compound  space group  system  method  result
tetragonal RhIn3  P42/mnm, tetragonal  structure optimized with r2SCAN  LAK  specific Sharvin conductance, (001) plane 0.213 ×10¹⁵ S/m²; specific Sharvin conductance, (100) plane 0.173 ×10¹⁵ S/m²; specific Sharvin conductance, (110) plane 0.162 ×10¹⁵ S/m²; specific Sharvin conductance, (101) plane 0.187 ×10¹⁵ S/m²; specific Sharvin conductance, (111) plane 0.181 ×10¹⁵ S/m²
A15 Nb3Os  Pm-3n  r2SCAN structure  PBEsol  specific Sharvin conductance, (001) plane 0.649 ×10¹⁵ S/m²; specific Sharvin conductance, (110) plane 0.699 ×10¹⁵ S/m²; specific Sharvin conductance, (111) plane 0.729 ×10¹⁵ S/m²
orthorhombic Ni5Al3  Cmmm, orthorhombic  r2SCAN-optimized geometry with lattice parameters c < a < b  LAK  specific Sharvin conductance, (001) plane 0.631 ×10¹⁵ S/m²; specific Sharvin conductance, (100) plane 0.677 ×10¹⁵ S/m²; specific Sharvin conductance, (010) plane 0.423 ×10¹⁵ S/m²; specific Sharvin conductance, (110) plane 0.578 ×10¹⁵ S/m²; specific Sharvin conductance, (101) plane 0.632 ×10¹⁵ S/m²; specific Sharvin conductance, (011) plane 0.603 ×10¹⁵ S/m²
Pd2Sb  Cmc21  r2SCAN structure, axes a < c < b  PBEsol  specific Sharvin conductance, (111) plane 0.281 ×10¹⁵ S/m²
hexagonal KAu5  P6/mmm, hexagonal  structure optimized with r2SCAN  r²SCAN  specific Sharvin conductance, (0001) plane 0.504 ×10¹⁵ S/m²; specific Sharvin conductance, (10-10) plane 0.369 ×10¹⁵ S/m²; specific Sharvin conductance, (11-20) plane 0.376 ×10¹⁵ S/m²; specific Sharvin conductance, (10-11) plane 0.481 ×10¹⁵ S/m²
orthorhombic YNi4Si  Cmmm, orthorhombic  r2SCAN-optimized geometry with lattice parameters c < a < b  PBEsol  specific Sharvin conductance, (111) plane 0.670 ×10¹⁵ S/m²
hexagonal Ta2V3Si  P63/mmc, hexagonal  structure optimized with r2SCAN  r2SCAN + spin-orbit coupling  specific Sharvin conductance, (0001) plane 0.656 ×10¹⁵ S/m²; specific Sharvin conductance, (10-10) plane 0.489 ×10¹⁵ S/m²; specific Sharvin conductance, (11-20) plane 0.501 ×10¹⁵ S/m²; specific Sharvin conductance, (10-11) plane 0.556 ×10¹⁵ S/m²
tetragonal Li2AuSn2  I41/amd, tetragonal  structure optimized with r2SCAN  LAK  specific Sharvin conductance, (001) plane 0.318 ×10¹⁵ S/m²; specific Sharvin conductance, (100) plane 0.420 ×10¹⁵ S/m²; specific Sharvin conductance, (110) plane 0.422 ×10¹⁵ S/m²; specific Sharvin conductance, (101) plane 0.418 ×10¹⁵ S/m²; specific Sharvin conductance, (111) plane 0.420 ×10¹⁵ S/m²